Compound, System, Theory, Remark, Gibbs energy of reaction at 25 °C [kJ/mol]
the aqueous reaction HF + SiF3(SiH2OH) → SiF4 + SiH3(OH), "undissociated molecules at 1 mol/L in pure water, no explicit solvent", r²SCAN-D4/SMD//B3LYP-D4, checked against only a few measurements; the continuum hydrates HF too weakly, -142.5